Computed values

a-ZrF$_{4}$, reaction ZrH* + F* + SiH4(g) → ZrH2* + SiH3F(g) at a top Zr atom (originally bonded to 6 F), lateral cell area of 1.39 nm² by rev-vdW-DF2//r2SCAN+rVV10 (remark: not checked against measurements; one site of one small amorphous model) -> reaction energy of the ligand uptake step 1.01 eV
fluorinated m-ZrO$_{2}$($\bar{1}$11) with 18.0 F/nm², reaction Zr(CH3CN)* + CH3CN(g) → Zr(CH3CN)2* at a top Zr atom (originally bonded to 6 F; already out on the surface, 6.4 Å from its lattice site), after surface restructuring, in a cell of 1.33 nm² by r2SCAN+rVV10 (remark: not checked against measurements; a state may be metastable; includes a rearrangement of the surface; the surface has many rebuilt forms, and lower ones may exist; the surface is metastable, as it has a lower form) -> reaction energy of the ligand uptake step -1.46 eV